Mg3Ag6Ga (P21/m) by r2SCAN → net magnetization 0.00 μB per atom
CuPdS2 (C2/m) by r2SCAN → net magnetization 0.00 μB per atom
KTiPSe$_{5}$ (C2/m, no. 12) by r2SCAN → net magnetization 0.00 μB per atom
TiTc$_{2}$Sb (Fm-3m, no. 225) by r2SCAN+rVV10 → net magnetization 0.00 μB per atom